Computed values

We ran r²SCAN on the (110) face of Mg4ScRh5 [P4/mmm, #123] (8.8 Å film) and found that its DOS within ~0.2 eV of EF is 0.589 states/eV per atom.
When an atomically thin sheet of Cu2MoSe4 [P-42m, #111] (1 layer) is calculated with rev-vdW-DF2, the EA is 4.4 eV.
We ran HSE06 on MgSc2Sn2 [P4/mbm, #127] (remark: doubtful: it includes the strain energy of another functional's geometry) and found that its formation energy per atom is -0.6 eV atom⁻¹.
When a substitutional Cl impurity at the O site (site 3 of 5) in Pb2ScTaO6 [Pmm2, #25] (8.33% Cl) is calculated with PBE0, the calculated highest occupied to lowest unoccupied eigenvalue gap is 0.000 eV.